Compound  Space group  Case  Functional  Near-Fermi-level density of states (DOS, window half-width ≈ 0.2 eV) [states/eV per atom]
calcium ruthenium rhodium carbide CaRuRhC2  I-4m2  -  r2SCAN+SOC  0.328
NbRhAl2 intermetallic  P4/mmm  (110) slab, d_slab = 4.1 Å  LDA  0.449
La2NiSn4 intermetallic  Amm2  (010) slab, d_slab = 11.3 Å  r2SCAN  0.724
PtAg5 intermetallic  -  (10-10)-oriented slab, ~13 Å slab cut parallel to {11-20} of the hexagonal parent structure, with Au occupying the outermost Ag sites  HISS  0.232